Simulation summary

Compound; Case; Method; Remark; lg A at 900 °C (prefactor A in s⁻¹, incl. ZPVE contribution)
hydrogenated a-SiC containing 42 atom % H (Si₄₀C₄₄H₆₀ supercell); reaction Si-C + H2S → Si-SH + H-C of one molecule with one Si-C bond, one representative site: d(Si–C) = 1.9 Å, attacked Si neighbors 4 C, leaving C neighbors 2 H + 2 Si, ∠Si–C–X = 106°, 108°, 109° from this bond; transition-state theory on r²SCAN+rVV10; "not checked against measurements; the glass is a bond-switching model; other bonds change too; the highest of 2 saddles; rough, as the saddle's unstable mode wasn't resolved; no tunnelling or back reaction"; 12.5